Calculated properties

We ran PBE0-D3(BJ)//ωB97X-D3(BJ) on the dissociation of an isolated TeO2F molecule into TeOF and O⁻ upon capture of a free electron (remark: not checked against measurements) and found that its 0 K thermochemical limit for the reaction is 1.10 eV.